Calculated properties

When Zr2IrZn (Fm-3m) (partner: Ru(0001)) is calculated with r2SCAN, the work of adhesion W_ad on Ru(0001) (r2SCAN) is 3.61 J m-2 and the wetting ratio with the ruthenium (0001) surface calculated using the r²SCAN meta-GGA is 0.642.